First-principles data

Within rev-vdW-DF2, Sn(NMe2)4 adsorbed on bare Co(0001) (coverage 0.68 per nm², intact) (remark: at best metastable, as a reacted form is lower in r2SCAN+rVV10) is found to have a shortest Sn_ads–Co_surf bond distance of 2.77 Å.